{"formula": "TiAl2", "sg": "I4/mmm, No. 139", "xc": "GGA-PBEsol", "resistivity times mean free path, ρλ (in the basal plane) [10⁻¹⁶ Ω m²]": 13.07, "resistivity times mean free path, ρλ (along c) [10⁻¹⁶ Ω m²]": 13.60}
{"formula": "WMoC", "sg": "I-4m2", "xc": "GGA-PBEsol", "resistivity times mean free path, ρλ (in the basal plane) [10⁻¹⁶ Ω m²]": 11.38, "resistivity times mean free path, ρλ (along c) [10⁻¹⁶ Ω m²]": 12.22, "Poisson's ratio (Hill average)": 0.249, "longitudinal speed of sound in a polycrystal [km/s]": 6.566, "transverse speed of sound in a polycrystal [km/s]": 3.797, "elastic Debye temperature [K]": 546.2}
{"formula": "PdAuSiSb", "sg": "P3m1", "xc": "GGA-PBEsol", "resistivity times mean free path, ρλ (in the basal plane) [10⁻¹⁶ Ω m²]": 9.694, "resistivity times mean free path, ρλ (along c) [10⁻¹⁶ Ω m²]": 12.00}
{"formula": "palladium", "case": "+2.25% biaxial strain parallel to (001)", "xc": "r²SCAN", "resistivity times mean free path, ρλ (in the basal plane) [10⁻¹⁶ Ω m²]": 4.402, "resistivity times mean free path, ρλ (along c) [10⁻¹⁶ Ω m²]": 4.449, "energy relative to the unstrained cell [meV/atom]": 3.061, "mean in-plane stress, positive in tension [GPa]": 1.151}
{"formula": "α-zirconium", "case": "2 GPa", "xc": "r²SCAN", "resistivity times mean free path, ρλ (in the basal plane) [10⁻¹⁶ Ω m²]": 16.50, "resistivity times mean free path, ρλ (along c) [10⁻¹⁶ Ω m²]": 11.34}
{"formula": "epsilon-ZrH2", "sg": "I4/mmm", "case": "at 16 GPa", "xc": "GGA-PBE", "resistivity times mean free path, ρλ (in the basal plane) [10⁻¹⁶ Ω m²]": 19.16, "resistivity times mean free path, ρλ (along c) [10⁻¹⁶ Ω m²]": 17.86}
{"formula": "PtCu3", "sg": "P-6m2, No. 187", "xc": "r²SCAN", "resistivity times mean free path, ρλ (in the basal plane) [10⁻¹⁶ Ω m²]": 6.845, "resistivity times mean free path, ρλ (along c) [10⁻¹⁶ Ω m²]": 11.69}
{"formula": "Au", "sg": "Fm-3m", "case": "+2% biaxial strain in the (001) plane, other dimensions held", "xc": "GGA-PBE", "resistivity times mean free path, ρλ (in the basal plane) [10⁻¹⁶ Ω m²]": 8.969, "resistivity times mean free path, ρλ (along c) [10⁻¹⁶ Ω m²]": 9.002, "energy relative to the unstrained cell [meV/atom]": 11.58, "mean in-plane stress, positive in tension [GPa]": 4.758}